clean Ir(100) surface after uptake of 0.9 H atoms/nm², cell area 1.18 nm² by r2SCAN+rVV10 (remark: this method missed its lab check on level shifts) => WF 5.73 eV, Φ(modified) − Φ(unmodified) 0.00 eV
initially bare Cu(110), after adsorbing 11.2 Cl per nm², 0.72 nm² cell by RPBE//r2SCAN+rVV10 (remark: a rebuilt layer, which a real surface needn't reach; r2SCAN+rVV10 missed its lab check on level shifts) => WF 5.78 eV, Φ(modified) − Φ(unmodified) 1.48 eV
pseudomorphic Rh overlayer on Zr(0001), 1 atomic layer by r2SCAN+rVV10 (remark: the slab's magnetism may be an artefact) => WF 4.30 eV, shortest interfacial bond length to substrate Zr 2.54 angstrom, abs(ms) per atom in the topmost layer, Hirshfeld partitioning 0.00 μ_B, d-band center of the top layer relative to the Fermi level -1.57 eV
one In atom on free-standing graphene with a divacancy whose 4 rim atoms are replaced by O, where it lands, in a periodic sheet of 70 atoms by r2SCAN+rVV10 => E_vac − EF on the atom's side 3.39 eV
C5H5 overlayer on Al-terminated Al3Ti(110), A = 1.4 nm² by rev-vdW-DF2 (remark: the surface itself rearranges) => φ (coverage 5.7 nm⁻²) 4.51 eV
adlayer of Cp on Mo(321), A = 1.67 nm² by rev-vdW-DF2 => φ (coverage 2.4 nm⁻²) 3.46 eV, Bader net charge per adsorbed species (mean) at 2.4/nm² -0.81 e, φ (coverage 3.0 nm⁻²) 3.43 eV, Bader net charge per adsorbed species (mean) at 3.0/nm² -0.67 e, φ (coverage 3.6 nm⁻²) 3.37 eV, Bader net charge per adsorbed species (mean) at 3.6/nm² -0.84 e
chlorine adatom layer on the CoSi2(110) surface exposing both cobalt and silicon, A = 1.21 nm² by rev-vdW-DF2 => φ (coverage 6.6 nm⁻²) 5.03 eV, Bader net charge per adsorbed species (mean) at 6.6/nm² -0.62 e, φ (coverage 8.2 nm⁻²) 4.97 eV, Bader net charge per adsorbed species (mean) at 8.2/nm² -0.62 e, φ (coverage 9.9 nm⁻²) 4.81 eV, Bader net charge per adsorbed species (mean) at 9.9/nm² -0.62 e
adlayer of tmeda on Ni(111), 1.32 nm² cell, tmeda: tetramethylethylenediamine by rev-vdW-DF2 => φ (coverage 0.8 nm⁻²) 3.81 eV, Bader net charge per adsorbed species (mean) at 0.8/nm² 0.13 e, φ (coverage 1.5 nm⁻²) 3.33 eV, Bader net charge per adsorbed species (mean) at 1.5/nm² 0.07 e, φ (coverage 2.3 nm⁻²) 2.92 eV, Bader net charge per adsorbed species (mean) at 2.3/nm² 0.02 e
Mo2N (I41/amd), free-standing 0.48 nm diameter [001] nanowire, 12 atoms per repeat, as Mo8N4 by PBEsol on rescaled r2SCAN geometries (remark: this method missed its lab check on elements' work functions) => work function Φ 3.58 eV
pseudomorphic Nb overlayer on Mo(100), 1 atomic layer by r2SCAN+rVV10 (remark: the slab's magnetism may be an artefact) => WF 3.83 eV, shortest interfacial bond length to substrate Mo 2.71 angstrom, q_Bader per atom (first layer) 0.28 e, abs(ms) per atom in the topmost layer, Hirshfeld partitioning 0.81 μ_B, d-band center of the top layer relative to the Fermi level 0.59 eV
overlayer of O atoms on C49-TiSi2(021) (Si termination, a < c < b), A = 1.36 nm² by rev-vdW-DF2 (remark: the surface itself rearranges; may be far too high, as forms that rebuild the surface were set aside) => φ (coverage 14.7 nm⁻²) 5.74 eV, Bader net charge per adsorbed species (mean) at 14.7/nm² -1.52 e, φ (coverage 16.9 nm⁻²) 5.50 eV, Bader net charge per adsorbed species (mean) at 16.9/nm² -1.51 e
pseudomorphic Ni overlayer on Pt(110), 2-monolayer film by r2SCAN+rVV10 (remark: the slab's magnetism may be an artefact) => WF 4.14 eV, shortest interfacial bond length to substrate Pt 2.61 angstrom, q_Bader per atom (first layer) 0.23 e, abs(ms) per atom in the topmost layer, Hirshfeld partitioning 1.07 μ_B, d-band center of the top layer relative to the Fermi level -1.71 eV
tetragonal MoSi2 (#139), isolated 1.19 nm thick (101) slab, 12 atomic planes, both surfaces ending in Si 0.99 Å above the adjacent Mo plane as cut by RPBE on rescaled r2SCAN geometries (remark: this method missed its lab check on elements' work functions) => work function Φ 4.89 eV
pseudomorphic Pd/WC(0001) with a clean, W-terminated substrate, 3-monolayer film by r2SCAN+rVV10 => WF 5.17 eV, shortest interfacial bond length to substrate W 2.68 angstrom, q_Bader per atom (first layer) -0.33 e, abs(ms) per atom in the topmost layer, Hirshfeld partitioning 0.28 μ_B, d-band center of the top layer relative to the Fermi level -1.54 eV
Ru (P63/mmc), free-standing 0.43 nm thick (0001) film, 2 atomic layers by PBEsol on rescaled r2SCAN geometries (remark: this method missed its lab check on elements' work functions) => work function Φ 5.16 eV
pseudomorphic Ru overlayer on Os(0001), 3-monolayer film by r2SCAN+rVV10 => WF 5.05 eV, shortest interfacial bond length to substrate Os 2.66 angstrom, q_Bader per atom (first layer) 0.03 e, abs(ms) per atom in the topmost layer, Hirshfeld partitioning 0.00 μ_B, d-band center of the top layer relative to the Fermi level -1.55 eV
SiF adlayer on the Rh(211) surface, A = 1.07 nm² by rev-vdW-DF2 => φ (coverage 0.9 nm⁻²) 5.40 eV, Bader net charge per adsorbed species (mean) at 0.9/nm² 0.59 e, φ (coverage 3.7 nm⁻²) 5.96 eV, Bader net charge per adsorbed species (mean) at 3.7/nm² 0.64 e, φ (coverage 5.6 nm⁻²) 6.16 eV, Bader net charge per adsorbed species (mean) at 5.6/nm² 0.67 e
pseudomorphic V overlayer on Mo(100), 2-monolayer film by r2SCAN+rVV10 (remark: the slab's magnetism may be an artefact) => WF 3.62 eV, shortest interfacial bond length to substrate Mo 2.68 angstrom, q_Bader per atom (first layer) 0.31 e, abs(ms) per atom in the topmost layer, Hirshfeld partitioning 2.06 μ_B, d-band center of the top layer relative to the Fermi level 1.09 eV
lone copper adatom on suspended monolayer 1H-TaS2 with one oxygen dopant replacing an S atom of the upper face, binding site reached from above, in-plane periodic sheet, 48 atoms per cell excluding the adatom by rev-vdW-DF2 => E_vac − EF on the atom's side 5.69 eV
P-covered Co(0001) surface (atomic P adlayer), A = 0.85 nm² by rev-vdW-DF2 => φ (coverage 9.4 nm⁻²) 5.39 eV, Bader net charge per adsorbed species (mean) at 9.4/nm² -0.08 e, φ (coverage 10.6 nm⁻²) 5.37 eV, Bader net charge per adsorbed species (mean) at 10.6/nm² -0.08 e, φ (coverage 11.8 nm⁻²) 5.36 eV, Bader net charge per adsorbed species (mean) at 11.8/nm² -0.08 e
adlayer of (CH3)3CN on the Si-terminated (10-12) surface of NbSi2, A = 2.05 nm² by rev-vdW-DF2 => φ (coverage 2.0 nm⁻²) 3.80 eV, Bader net charge per adsorbed species (mean) at 2.0/nm² -1.39 e, φ (coverage 2.4 nm⁻²) 3.71 eV, Bader net charge per adsorbed species (mean) at 2.4/nm² -1.36 e, φ (coverage 2.9 nm⁻²) 3.53 eV, Bader net charge per adsorbed species (mean) at 2.9/nm² -1.37 e
Si-terminated NiSi2(111) with an adlayer of Cl atoms, A = 1.15 nm² by rev-vdW-DF2 (remark: the surface itself rearranges) => φ (coverage 8.7 nm⁻²) 5.73 eV, Bader net charge per adsorbed species (mean) at 8.7/nm² -0.68 e, φ (coverage 9.5 nm⁻²) 5.68 eV, Bader net charge per adsorbed species (mean) at 9.5/nm² -0.68 e, φ (coverage 11.3 nm⁻²) 5.58 eV, Bader net charge per adsorbed species (mean) at 11.3/nm² -0.67 e
TiN(111), with a full layer of O in the places of the next N, cell area 0.93 nm² by RPBE//r2SCAN+rVV10 => WF 5.37 eV
NiAl (Pm-3m), free-standing 0.72 nm thick (100) film, 5 atomic layers, both faces Al-terminated by PBEsol on rescaled r2SCAN geometries (remark: this method missed its lab check on elements' work functions) => work function Φ 3.99 eV